Computed values

Crystal, System, Functional, Remark, "Log10 of the net rate per site in s⁻¹, ignoring competing reactions (150 °C)", "Log10 of the net rate per site in s⁻¹, ignoring competing reactions (250 °C)", "Log10 of the net rate per site in s⁻¹, ignoring competing reactions (350 °C)"
amorphous HfO2 with 6.7 OH per 100 Å² of surface, "reaction O-H* + HfCp(OMe)3 → O-Hf(C5H5)(OMe)2* + MeOH (HfCp(OMe)3 = (cyclopentadienyl)trimethoxohafnium) at a full inhibitor layer of aniline (bound by aniline + OH* → C6H6N* + H2O; 4.2 per nm²), less one molecule per cell,, A = 1.19 nm², P = 10 Pa", transition-state theory on optB88-vdW//r²SCAN+rVV10, "not checked against measurements; from a constrained structure, not a true saddle; one patch of a glass that a learned potential made; the top may be a constrained point on the way into the layer; with estimated vibrations", 0.8, -1.2, -2.6